Calculated properties

formula; symmetry; case; method; result
Cu2 Lu1 O2 Sc1 Se2; #99; -; DFT-PBEsol; "lowest zone-centre optic mode frequency (negative when imaginary) 50.26 cm⁻¹; energy at which optical absorption first reaches 10 per micrometre 2.010 eV; 589 nm reflectivity 36.46 %; index of refraction n for 589 nm light 3.884; imaginary part of the refractive index at 589 nm 0.773; index of refraction n for 193 nm light 2.129"
Cs2NaCoC6N6; Fm-3m; +1.2% biaxial strain in the (001) plane; hybrid DFT (HSE06); computed E_gap 6.80 eV